DFT results

Formula & Space group & Method & Result \\
\hline
Ga2HfZn3 & P4/mmm & r2SCAN meta-GGA & volume 15.6 Å³ per atom \\
Ge3Ir3Ta2W & Imm2 & DFT (PBE) & volume 18.0 Å³ per atom \\
lutetium oxyfluoride & F-43m & r2SCAN meta-GGA & density 9.46 g/cm³; energy above competing phases 74 meV/atom; cohesive energy 6.76 eV/atom \\
Lu2Sc3Cu5Ge5 & R3m & r2SCAN meta-GGA & volume 17.1 Å³ per atom \\